crystal & system & functional & result \\
\hline
fifth transition state in the aqueous cleavage of the Ge-O bond of Ge(OH)F2-OGe(OH)3 (a cluster model of GeO2) by OH⁻ & 3 further explicit waters, etchant at 1 mol/L, associative path; at this point: 2 H transfers & ωB97M-V/SMD//B3LYP-D4 & WBI of the Ge–O bond to the leaving group 0.43; IAO partial charge of the central Ge 1.73 e; IAO charge on the leaving O -0.88 e \\
first transition state along the NH$_3$-mediated Ge–O hydrolysis pathway of an aqueous Ge(OH)$_3$-OGe(OH)$_3$ cluster representing GeO$_2$ & 3 further explicit waters, etchant at 1 mol/L, associative path; at this point: Ge-O forms and H transfer & ωB97M-V/SMD//B3LYP-D4 & WBI of the Ge–O bond to the leaving group 0.70; IAO partial charge of the central Ge 1.71 e; IAO charge on the leaving O -0.96 e; Ge-O WBO (bond being formed) 0.41 \\
first intermediate in the aqueous cleavage of the Ge-O bond of Ge(OH)3-OGe(OH)3 (a cluster model of GeO2) by acid hydrolysis with H3O⁺ & 3 further explicit waters, etchant at 1 mol/L, associative path; at this point: adduct & ωB97M-V/SMD//B3LYP-D4 & WBI of the Ge–O bond to the leaving group 0.71; IAO partial charge of the central Ge 1.75 e; IAO charge on the leaving O -0.93 e \\
second intermediate along the pathway by which HF breaks the Ge–O bond of Ge(OH)F$_2$-OGe(OH)$_3$ (a cluster representing GeO$_2$) in water & 3 further explicit waters, etchant at 1 mol/L, associative path; at this point: adduct & ωB97M-V/SMD//B3LYP-D4 & WBI of the Ge–O bond to the leaving group 0.58; IAO partial charge of the central Ge 1.81 e; IAO charge on the leaving O -0.93 e \\
second transition state in the aqueous cleavage of the Ge-O bond of Ge(OH)3-OSiH3 (a cluster model of SiGe's oxide) by water (helped by NH3) & 3 further explicit waters, etchant at 1 mol/L, associative path; at this point: Ge-O breaks & ωB97M-V/SMD//B3LYP-D4 & WBI of the Ge–O bond to the leaving group 0.16; IAO partial charge of the central Ge 1.74 e; IAO charge on the leaving O -1.04 e \\
first intermediate in the aqueous cleavage of the Ge-O bond of GeF3-OSiH3 (a cluster model of SiGe's oxide) by H3PO4 & 3 further explicit waters, etchant at 1 mol/L, associative path; at this point: adduct & ωB97M-V/SMD//B3LYP-D4 & WBI of the Ge–O bond to the leaving group 0.75; IAO partial charge of the central Ge 1.88 e; IAO charge on the leaving O -0.97 e \\
third transition state in the aqueous cleavage of the Ge-O bond of Ge(OH)3-OGe(OH)3 (a cluster model of GeO2) by acid hydrolysis with H3O⁺ & 3 further explicit waters, etchant at 1 mol/L, associative path; at this point: H transfer & ωB97M-V/SMD//B3LYP-D4 & WBI of the Ge–O bond to the leaving group 0.36; IAO partial charge of the central Ge 1.76 e; IAO charge on the leaving O -0.77 e \\
third transition state in the aqueous cleavage of the Ge-O bond of GeF3-OSiH3 (a cluster model of SiGe's oxide) by HF2⁻ & 3 further explicit waters, etchant at 1 mol/L, associative path; at this point: H transfer & ωB97M-V/SMD//B3LYP-D4 & WBI of the Ge–O bond to the leaving group 0.46; IAO partial charge of the central Ge 1.87 e; IAO charge on the leaving O -0.88 e \\
second transition state in the aqueous cleavage of the Ge-O bond of Ge(OH)3-OSiH3 (a cluster model of SiGe's oxide) by HF & 3 further explicit waters, etchant at 1 mol/L, associative path; at this point: H transfer & ωB97M-V/SMD//B3LYP-D4 & WBI of the Ge–O bond to the leaving group 0.45; IAO partial charge of the central Ge 1.77 e; IAO charge on the leaving O -0.89 e \\
first intermediate in the aqueous cleavage of the Ge-O bond of Ge(OH)2F-OGe(OH)3 (a cluster model of GeO2) by acid hydrolysis with H3O⁺ & 3 further explicit waters, etchant at 1 mol/L, associative path; at this point: adduct & ωB97M-V/SMD//B3LYP-D4 & WBI of the Ge–O bond to the leaving group 0.71; IAO partial charge of the central Ge 1.80 e; IAO charge on the leaving O -0.93 e \\
first transition state in the aqueous cleavage of the Ge-O bond of Ge(OH)2F-OSiH3 (a cluster model of SiGe's oxide) by acid hydrolysis with H3O⁺ & 3 further explicit waters, etchant at 1 mol/L, associative path; at this point: Ge-O forms & ωB97M-V/SMD//B3LYP-D4 & WBI of the Ge–O bond to the leaving group 0.79; IAO partial charge of the central Ge 1.85 e; IAO charge on the leaving O -0.96 e; Ge-O WBO (bond being formed) 0.08 \\
the first transition state in the aqueous cleavage of the Ge-O bond of GeH2(GeH3)-OH (a cluster model of germanium) by HF & 3 further explicit waters, etchant at 1 mol/L, associative path; at this point: Ge-F forms and 4 H transfers & ωB97M-V/SMD//B3LYP-D4 & WBI of the Ge–O bond to the leaving group 0.51; IAO partial charge of the central Ge 0.70 e; IAO charge on the leaving O -0.88 e; Ge-F WBO (bond being formed) 0.26 \\
GeO$_2$ model cluster GeCl(OH)$_2$-OGeH$_3$ at the third transition state of its germanium–oxygen bond cleavage by HF in aqueous medium & 3 further explicit waters, etchant at 1 mol/L, associative path; at this point: Ge-O breaks & ωB97M-V/SMD//B3LYP-D4 & WBI of the Ge–O bond to the leaving group 0.13; IAO partial charge of the central Ge 1.64 e; IAO charge on the leaving O -0.82 e \\
first transition state in the aqueous cleavage of the Ge-O bond of GeH2(GeH3)-OH (a cluster model of germanium) by HF with H3O⁺ & 3 further explicit waters, etchant at 1 mol/L, its parts already together, associative path; at this point: Ge-F forms and H transfer & ωB97M-V/SMD//B3LYP-D4 & WBI of the Ge–O bond to the leaving group 0.44; IAO partial charge of the central Ge 0.65 e; IAO charge on the leaving O -0.70 e; Ge-F WBO (bond being formed) 0.20 \\
the third transition state in the aqueous cleavage of the Ge-O bond of Ge(OH)3-OGeH3 (a cluster model of GeO2) by F⁻ & 3 further explicit waters, etchant at 1 mol/L, associative path; at this point: Ge-O breaks & ωB97M-V/SMD//B3LYP-D4 & WBI of the Ge–O bond to the leaving group 0.12; IAO partial charge of the central Ge 1.74 e; IAO charge on the leaving O -0.85 e \\
first intermediate in the aqueous cleavage of the Ge-O bond of Ge(OH)3-OSi(OH)3 (a cluster model of SiGe's oxide) by H3PO4 & 3 further explicit waters, etchant at 1 mol/L, associative path; at this point: adduct & ωB97M-V/SMD//B3LYP-D4 & WBI of the Ge–O bond to the leaving group 0.68; IAO partial charge of the central Ge 1.75 e; IAO charge on the leaving O -0.99 e \\
first transition state in the aqueous cleavage of the Ge-O bond of Ge(OH)3-OH by H2O2 (keeping its O-O bond) & 3 further explicit waters, etchant at 1 mol/L, associative path; at this point: Ge-O forms and 2 H transfers & ωB97M-V/SMD//B3LYP-D4 & WBI of the Ge–O bond to the leaving group 0.61; IAO partial charge of the central Ge 1.72 e; IAO charge on the leaving O -0.89 e; Ge-O WBO (bond being formed) 0.46 \\
second transition state in the aqueous cleavage of the Ge-O bond of Ge(OH)3-OSi(OH)3 (a cluster model of SiGe's oxide) by HF & 3 further explicit waters, etchant at 1 mol/L, associative path; at this point: H transfer & ωB97M-V/SMD//B3LYP-D4 & WBI of the Ge–O bond to the leaving group 0.43; IAO partial charge of the central Ge 1.78 e; IAO charge on the leaving O -0.89 e \\
the third transition state in the aqueous cleavage of the Ge-O bond of GeCl3-OGeH3 (a cluster model of GeO2) by acid hydrolysis with H3O⁺ & 3 further explicit waters, etchant at 1 mol/L, associative path; at this point: H transfer & ωB97M-V/SMD//B3LYP-D4 & WBI of the Ge–O bond to the leaving group 0.44; IAO partial charge of the central Ge 1.27 e; IAO charge on the leaving O -0.77 e \\
second intermediate in the aqueous cleavage of the Ge-O bond of Ge(OH)3-OH by HCl & 3 further explicit waters, etchant at 1 mol/L, its parts already together, associative path; at this point: adduct & ωB97M-V/SMD//B3LYP-D4 & WBI of the Ge–O bond to the leaving group 0.44; IAO partial charge of the central Ge 1.62 e; IAO charge on the leaving O -0.70 e; Wiberg bond order of the new Ge–Cl bond 0.60 \\
Ge(OGeH$_3$)(OH)$_2$–OGeH$_3$ in aqueous solution & reactant state, dash marks the bond to be attacked & ωB97M-V/SMD//B3LYP-D4 & WBI of the Ge–O bond to the leaving group 0.79; IAO partial charge of the central Ge 1.76 e; IAO charge on the leaving O -0.94 e; HOMO eigenvalue -10.686 eV; LUMO energy (may be a diffuse state) 0.555 eV \\
first transition state in the aqueous cleavage of the Ge-O bond of Ge(OH)3-OGe(OH)3 (a cluster model of GeO2) by H2O2 (keeping its O-O bond) & 3 further explicit waters, etchant at 1 mol/L, associative path; at this point: Ge-O forms and H transfer & ωB97M-V/SMD//B3LYP-D4 & WBI of the Ge–O bond to the leaving group 0.69; IAO partial charge of the central Ge 1.72 e; IAO charge on the leaving O -0.95 e; Ge-O WBO (bond being formed) 0.37 \\
the first transition state in the aqueous cleavage of the Ge-O bond of Ge(OH)F2-OGe(OH)3 (a cluster model of GeO2) by OH⁻ & 3 further explicit waters, etchant at 1 mol/L, associative path; at this point: Ge-O forms & ωB97M-V/SMD//B3LYP-D4 & WBI of the Ge–O bond to the leaving group 0.72; IAO partial charge of the central Ge 1.77 e; IAO charge on the leaving O -0.94 e; Ge-O WBO (bond being formed) 0.23 \\